DFT results

Crystal & Space group & System & Method & Remark & Result & expt. \\
\hline
As$_{4}$Ga$_{4}$InSb & No. 8 & - & HSE06 hybrid DFT & - & conduction-band effective mass 0.04 m0 & - \\
Cu$_{2}$IrPt & No. 99 & - & r2SCAN meta-GGA & - & density of states within about 0.2 eV of the Fermi energy 0.936 states/eV per atom; mean carrier speed at the Fermi energy 3.336 10⁵ m/s; free-carrier plasma energy averaged over all directions 5.594 eV; ab-plane unscreened plasma frequency 6.059 eV; ω$_{p}$ ∥ c 4.522 eV; directionally averaged resistivity–mean free path product 7.867 10⁻¹⁶ Ω m² & - \\
Ni2AuZn & Cmmm & - & r2SCAN meta-GGA & doubtful & mean carrier speed at the Fermi energy 3.404 10⁵ m/s & - \\
MgGa2Se2Te2 & C2 & +2% biaxial strain in the (100) plane & HSE06 hybrid DFT & - & calculated smallest direct gap 2.219 eV & - \\
lithium indium ditelluride (LiInTe$_{2}$) & No. 164 & - & r2SCAN meta-GGA & - & theoretical density 5.717 g/cm^3; mean nearest-neighbor separation 3.004 angstrom; length of lattice vector a 4.249 angstrom; c-axis length 7.003 angstrom; average distance from the In site to its 6 nearest neighbors 2.994 angstrom & LiInTe2 (tetragonal, I-42d): density 4.87 g/cm³ \\
Mg2Si2PSbAs2 & C2 & -1.5% biaxial strain in the (001) plane & DFT (PBEsol) & - & strain energy per atom 3.427 meV/atom; average of the two in-plane principal stresses (tension taken as positive) -1.534 GPa & - \\
MgCu2SiS2Se2 & C2 & - & WC & - & calculated energy band gap 1.17 eV & - \\
AgAu$_{2}$Sn & No. 119 & - & DFT-LDA & doubtful: it includes the strain energy of another functional's geometry & E$_{f}$ -0.07 eV atom⁻¹ & - \\
IMgSbSe$_{2}$ & No. 12 & - & DFT (PBEsol) & - & conduction-band effective mass 0.26 m0 & - \\
P$_{4}$SbSc$_{5}$ & No. 71 & - & DFT-LDA & - & cell volume per atom 18.8 Å^3/atom & - \\
CaClNSr & No. 186 & - & r²SCAN+D4 & doubtful & hole effective mass m$_{h}$* harmonically averaged over directions 3.195 m0 & - \\
Pb2SnSSe2 & P-3m1 & -1% biaxial strain in the (10-10) plane & BEEF-vdW & without LO-TO splitting & highest phonon wavenumber at q = 0 (without LO–TO splitting) 196 cm^-1 & - \\
Rh$_{2}$TaZr & No. 123 & - & DFT (PBEsol) & - & Debye temperature (elastic) 263.3 K & - \\
SrSbAsO6 & P312 & - & DFT (PBEsol) & - & E$_{f}$ -1.89 eV atom⁻¹ & - \\
TaPdGe & P-6m2 & - & DFT (PBEsol) & - & cell volume per atom 15.4 Å^3/atom & - \\
SrZnGa & Imm2 & - & PET-OMat-S (machine-learned potential) & without LO-TO splitting & highest phonon wavenumber at q = 0 (without LO–TO splitting) 163 cm^-1 & - \\